Calculated properties

* 3C-silicon carbide (space group F-43m), oxygen-vacancy pair (O_C–V_C), in its lowest form at each charge: DFT-HSE06 (remark: not checked against measurements) transition level above the valence band top at a hydrostatic volume change of -1.5% (+2/+1) 1.370 eV, transition level above the valence band top at a hydrostatic volume change of +1.5% (+2/+1) 1.396 eV, transition level above the valence band top at -2% biaxial strain in the (001) plane in the most favourable orientation (+2/+1) 1.305 eV, transition level above the valence band top at +2% biaxial strain in the (001) plane in the most favourable orientation (+2/+1) 1.242 eV, transition level above the valence band top at -1% strain under uniaxial stress along [110] in the most favourable orientation (+2/+1) 1.274 eV, transition level above the valence band top at +1% strain under uniaxial stress along [110] in the most favourable orientation (+2/+1) 1.363 eV
* silicon-I, gold substitutional (Au_Si), in its lowest form at each charge: DFT-HSE06 (remark: the spin is unsure) transition level above the valence band top at a hydrostatic volume change of -1.5% (+1/0) 0.323 eV, transition level above the valence band top at a hydrostatic volume change of +1.5% (+1/0) 0.324 eV, transition level above the valence band top at -2% biaxial strain in the (001) plane in the most favourable orientation (+1/0) 0.330 eV, transition level above the valence band top at +2% biaxial strain in the (001) plane in the most favourable orientation (+1/0) 0.095 eV, transition level above the valence band top at +1% strain under uniaxial stress along [110] in the most favourable orientation (+1/0) 0.244 eV
* monoclinic HfO2 (space group P21/c), vacancy of Hf next to a vacancy of O, in its lowest form at each charge: DFT-HSE06 (remark: the supercell may bias an open shell's anisotropy; a doubtful electronic state; its two charges lie on unlike sites or axes; not checked against measurements) transition level above the valence band top at a hydrostatic volume change of -1.5% (-2/-3) 5.200 eV, transition level above the valence band top at a hydrostatic volume change of +1.5% (-2/-3) 5.112 eV, transition level above the valence band top at -2% biaxial strain in the (001) plane (-2/-3) 5.187 eV, transition level above the valence band top at +2% biaxial strain in the (001) plane (-2/-3) 5.127 eV, transition level above the valence band top at -1% strain under uniaxial stress along [100] (-2/-3) 5.202 eV, transition level above the valence band top at +1% strain under uniaxial stress along [100] (-2/-3) 5.088 eV
* alpha-quartz silica (space group P3_221), interstitial gold atom (Au_i), in its lowest form at each charge: DFT-HSE06 (remark: the supercell may bias an open shell's anisotropy; not checked against measurements) transition level above the valence band top at a hydrostatic volume change of -1.5% (+2/+1) 0.646 eV, transition level above the valence band top at a hydrostatic volume change of +1.5% (+2/+1) 0.555 eV, transition level above the valence band top at -2% biaxial strain in the (001) plane (+2/+1) 0.699 eV, transition level above the valence band top at +2% biaxial strain in the (001) plane (+2/+1) 0.478 eV, transition level above the valence band top at -1% strain under uniaxial stress along [100] in the most favourable orientation (+2/+1) 0.639 eV, transition level above the valence band top at +1% strain under uniaxial stress along [100] in the most favourable orientation (+2/+1) 0.575 eV